First-principles data

Calculations on rock salt AlN with Cr on 50% of the cation sites (stress-free, one quasi-random Al24Cr24N48 cell) with r2SCAN+rVV10 (remark: an electronic state is unsure) yield a mean net Bader charge of Al of 2.54 e, a mean net Bader charge of Cr of 1.63 e and a mean net Bader charge of N of -2.08 e.

Calculations on wurtzite AlN with B on 8.33% of the cation sites and La on 8.33% of the cation sites (stress-free, one quasi-random Al40B4La4N48 cell) with r2SCAN+rVV10 yield a mean net Bader charge of Al of 2.49 e, a mean net Bader charge of B of 2.22 e, a mean net Bader charge of La of 1.80 e and a mean net Bader charge of N of -2.41 e.

Calculations on wurtzite AlN with Ca on 16.7% of the cation sites and Hf on 16.7% of the cation sites (stress-free, one quasi-random Al32Ca8Hf8N48 cell) with r2SCAN+rVV10 yield a mean net Bader charge of Al of 2.49 e, a mean net Bader charge of Ca of 1.43 e, a mean net Bader charge of Hf of 2.30 e and a mean net Bader charge of N of -2.28 e.

With r2SCAN+rVV10, we obtain for hexagonal wurtzite AlN containing scandium on 50% of cation sites, arranged as whole columns along [0001] (Al24Sc24N48 supercell, cell shape and volume relaxed to zero stress) a mean net Bader charge of Al of 2.49 e, a mean net Bader charge of Sc of 1.88 e and a mean net Bader charge of N of -2.19 e.

With r2SCAN+rVV10, we obtain for polar orthorhombic (Pca21) HfO2 with Al on 6.25% of the cation sites and compensating vacancies on 1.56% of the O sites (coherent with the (001) plane of the polar phase at -1% biaxial strain, in its own most stable orientation, one SQS supercell (Hf30Al2O63)) a mean net Bader charge of Al of 2.60 e, a mean net Bader charge of Hf of 2.73 e and a mean net Bader charge of O of -1.38 e.

Calculations on B1-phase Al0.75Sc0.25N with In occupying 8.33% of cation sites (stress-free, Al32Sc12In4N48 SQS supercell, one configuration) with r2SCAN+rVV10 yield a mean net Bader charge of Al of 2.52 e, a mean net Bader charge of Sc of 1.90 e, a mean net Bader charge of In of 1.68 e and a mean net Bader charge of N of -2.30 e.

Calculations on AlN (wurtzite), Gd content 4.17% of cation sites (stress-free, Al46Gd2N48 SQS supercell, one configuration) with r2SCAN+rVV10 yield a mean net Bader charge of Al of 2.50 e, a mean net Bader charge of Gd of 1.86 e and a mean net Bader charge of N of -2.47 e.

With r2SCAN+rVV10, we obtain for polar orthorhombic (Pca21) ZrO2 with Al on 6.25% of the cation sites and compensating vacancies on 1.56% of the O sites (coherent with the (111) plane of the polar phase at +2% biaxial strain, in its own most stable orientation, one SQS supercell (Zr30Al2O63)) (remark: the best-oriented polar phase is strongly distorted) a mean net Bader charge of Al of 2.59 e, a mean net Bader charge of Zr of 2.69 e and a mean net Bader charge of O of -1.36 e.

With r2SCAN+rVV10, we obtain for AlN (wurtzite), Fe content 16.7% of cation sites (stress-free, Al40Fe8N48 SQS supercell, one configuration) (remark: an electronic state is unsure) a mean net Bader charge of Al of 2.50 e, a mean net Bader charge of Fe of 1.54 e and a mean net Bader charge of N of -2.34 e.

Calculations on oxygen-deficient antipolar Pbca HfO2 with cation fractions of 12.5% Al and 6.25% Ge compensated by vacancies at 3.12% of the oxygen positions (stress-free, Hf26Al4Ge2O62 SQS supercell, one configuration) with r2SCAN+rVV10 yield a mean net Bader charge of Al of 2.59 e, a mean net Bader charge of Hf of 2.72 e, a mean net Bader charge of Ge of 2.52 e and a mean net Bader charge of O of -1.39 e.

Calculations on NaCl-type Al0.67Sc0.33N with Ti on 6.25% of cation sites, compensated by 2.08% cation-site vacancies (stress-free, Al28Sc16Ti3N48 SQS supercell, one configuration) with r2SCAN+rVV10 yield a mean net Bader charge of Al of 2.52 e, a mean net Bader charge of Sc of 1.89 e, a mean net Bader charge of Ti of 2.08 e and a mean net Bader charge of N of -2.23 e.

With r2SCAN+rVV10, we obtain for Mg+Si co-substituted rocksalt AlN (cation-site fractions: 8.33% Mg, 8.33% Si) (stress-free, Al40Mg4Si4N48 SQS supercell, one configuration) a mean net Bader charge of Al of 2.54 e, a mean net Bader charge of Si of 3.15 e, a mean net Bader charge of Mg of 1.71 e and a mean net Bader charge of N of -2.52 e.

Calculations on wurtzite-type AlN with calcium substituted on 4.17% and germanium on 4.17% of the cation sites (stress-free, Al44Ca2Ge2N48 SQS supercell, one configuration) with r2SCAN+rVV10 yield a mean net Bader charge of Al of 2.50 e, a mean net Bader charge of Ca of 1.42 e, a mean net Bader charge of Ge of 2.07 e and a mean net Bader charge of N of -2.44 e.

Calculations on O-deficient, Al-doped monoclinic Hf0.5Zr0.5O2 (P21/c), 6.25% of cation sites holding Al and 1.56% of O sites empty for charge neutrality (coherent with the (001) plane of the polar phase at -2% biaxial strain, in its own most stable orientation, one SQS supercell (Hf15Zr15Al2O63)) with r2SCAN+rVV10 yield a mean net Bader charge of Al of 2.59 e, a mean net Bader charge of Hf of 2.71 e, a mean net Bader charge of Zr of 2.67 e and a mean net Bader charge of O of -1.36 e.

With r2SCAN+rVV10, we obtain for wurtzite AlN with Y on 25% of the cation sites (stress-free, one quasi-random Al36Y12N48 cell) a mean net Bader charge of Al of 2.49 e, a mean net Bader charge of Y of 1.97 e and a mean net Bader charge of N of -2.36 e.

Calculations on silicon-doped zinc blende AlN, 12.5% of cation sites, with vacancy compensation on 4.17% of cation sites (stress-free, Al40Si6N48 SQS supercell, one configuration) with r2SCAN+rVV10 yield a mean net Bader charge of Al of 2.49 e, a mean net Bader charge of Si of 3.15 e and a mean net Bader charge of N of -2.47 e.

Calculations on rock salt Al0.67Sc0.33N with Ga on 16.7% of the cation sites (stress-free, one quasi-random Al24Sc16Ga8N48 cell) with r2SCAN+rVV10 yield a mean net Bader charge of Al of 2.52 e, a mean net Bader charge of Sc of 1.90 e, a mean net Bader charge of Ga of 1.71 e and a mean net Bader charge of N of -2.18 e.

Calculations on zinc blende Al0.67Sc0.33N with Y on 12.5% of the cation sites (stress-free, one quasi-random Al26Sc16Y6N48 cell) with r2SCAN+rVV10 yield a mean net Bader charge of Al of 2.48 e, a mean net Bader charge of Sc of 1.86 e, a mean net Bader charge of Y of 1.94 e and a mean net Bader charge of N of -2.20 e.

With r2SCAN+rVV10, we obtain for wurtzite-type Al0.75Sc0.25N with magnesium substituted on 8.33% and titanium on 8.33% of the cation sites (stress-free, Al28Sc12Ti4Mg4N48 SQS supercell, one configuration) a mean net Bader charge of Al of 2.49 e, a mean net Bader charge of Ti of 2.04 e, a mean net Bader charge of Sc of 1.89 e, a mean net Bader charge of Mg of 1.70 e and a mean net Bader charge of N of -2.24 e.

With r2SCAN+rVV10, we obtain for oxygen-deficient antipolar Pbca Hf0.5Zr0.5O2 with cation fractions of 6.25% Al and 6.25% Y compensated by vacancies at 3.12% of the oxygen positions (stress-free, Hf14Zr14Al2Y2O62 SQS supercell, one configuration) a mean net Bader charge of Al of 2.60 e, a mean net Bader charge of Hf of 2.72 e, a mean net Bader charge of Zr of 2.68 e, a mean net Bader charge of Y of 2.25 e and a mean net Bader charge of O of -1.38 e.

Calculations on Sc-substituted AlN in the layered hexagonal phase, kept flat, with Sc at 25% cation-site occupancy (Al36Sc12N48 SQS supercell, one configuration, coherent with wurtzite (0001) at -2% biaxial strain) with r2SCAN+rVV10 yield a mean net Bader charge of Al of 2.52 e, a mean net Bader charge of Sc of 1.84 e and a mean net Bader charge of N of -2.35 e.

Calculations on Be+Hf co-substituted rocksalt AlN (cation-site fractions: 16.7% Be, 16.7% Hf) (stress-free, Al32Be8Hf8N48 SQS supercell, one configuration) with r2SCAN+rVV10 yield a mean net Bader charge of Al of 2.53 e, a mean net Bader charge of Hf of 2.40 e, a mean net Bader charge of Be of 1.74 e and a mean net Bader charge of N of -2.38 e.

With r2SCAN+rVV10, we obtain for wurtzite-type AlN with zinc substituted on 12.5% and titanium on 12.5% of the cation sites (stress-free, Al36Zn6Ti6N48 SQS supercell, one configuration) a mean net Bader charge of Al of 2.50 e, a mean net Bader charge of Ti of 2.04 e, a mean net Bader charge of Zn of 1.11 e and a mean net Bader charge of N of -2.27 e.

With r2SCAN+rVV10, we obtain for hexagonal wurtzite AlN containing yttrium on 25% of cation sites, arranged as whole columns along [0001] (Al36Y12N48 supercell, cell shape and volume relaxed to zero stress) a mean net Bader charge of Al of 2.48 e, a mean net Bader charge of Y of 1.98 e and a mean net Bader charge of N of -2.36 e.

With r2SCAN+rVV10, we obtain for h-BN-like bulk Al0.67Sc0.33N (layers kept flat) with 12.5% of the cations replaced by Mg and 4.17% of the N atoms removed for charge compensation (stress-free, Al26Sc16Mg6N46 SQS supercell, one configuration) a mean net Bader charge of Al of 2.50 e, a mean net Bader charge of Sc of 1.87 e, a mean net Bader charge of Mg of 1.68 e and a mean net Bader charge of N of -2.28 e.

Calculations on layered hexagonal AlN co-doped with 25 cat% Zn and 12.5 cat% Ta, held flat (stress-free, Al30Zn12Ta6N48 SQS supercell, one configuration) with r2SCAN+rVV10 yield a mean net Bader charge of Al of 2.52 e, a mean net Bader charge of Ta of 2.55 e, a mean net Bader charge of Zn of 1.15 e and a mean net Bader charge of N of -2.18 e.

With r2SCAN+rVV10, we obtain for Mg+Hf co-substituted rocksalt AlN (cation-site fractions: 8.33% Mg, 8.33% Hf) (stress-free, Al40Mg4Hf4N48 SQS supercell, one configuration) a mean net Bader charge of Al of 2.54 e, a mean net Bader charge of Hf of 2.40 e, a mean net Bader charge of Mg of 1.71 e and a mean net Bader charge of N of -2.46 e.

With r2SCAN+rVV10, we obtain for wurtzite Al0.75Sc0.25N with Hf on 18.8% of the cation sites and compensating vacancies on 6.25% of the cation sites (stress-free, one quasi-random Al24Sc12Hf9N48 cell) a mean net Bader charge of Al of 2.50 e, a mean net Bader charge of Hf of 2.37 e, a mean net Bader charge of Sc of 1.89 e and a mean net Bader charge of N of -2.17 e.

Calculations on Zn+W co-substituted rocksalt AlN (cation-site fractions: 6.25% Zn, 2.08% W) (stress-free, Al44Zn3WN48 SQS supercell, one configuration) with r2SCAN+rVV10 yield a mean net Bader charge of Al of 2.54 e, a mean net Bader charge of Zn of 1.22 e, a mean net Bader charge of W of 2.68 e and a mean net Bader charge of N of -2.46 e.

Calculations on layered hexagonal (held flat) Al0.75Sc0.25N with La on 12.5% of the cation sites (stress-free, one quasi-random Al30Sc12La6N48 cell) with r2SCAN+rVV10 yield a mean net Bader charge of Al of 2.49 e, a mean net Bader charge of La of 1.79 e, a mean net Bader charge of Sc of 1.88 e and a mean net Bader charge of N of -2.25 e.

With r2SCAN+rVV10, we obtain for Lu-substituted AlN in the layered hexagonal phase, kept flat, with Lu at 33.3% cation-site occupancy (Al32Lu16N48 SQS supercell, one configuration, coherent with wurtzite (0001) at +2% biaxial strain) a mean net Bader charge of Al of 2.50 e, a mean net Bader charge of Lu of 1.91 e and a mean net Bader charge of N of -2.30 e.

With r2SCAN+rVV10, we obtain for aluminum and fluorine co-doped monoclinic Hf0.5Zr0.5O2 (P21/c) with cation-site and anion-site dopant fractions of 12.5% and 6.25% respectively (stress-free, Hf14Zr14Al4O60F4 SQS supercell, one configuration) a mean net Bader charge of Al of 2.60 e, a mean net Bader charge of Hf of 2.73 e, a mean net Bader charge of Zr of 2.68 e, a mean net Bader charge of O of -1.38 e and a mean net Bader charge of F of -0.85 e.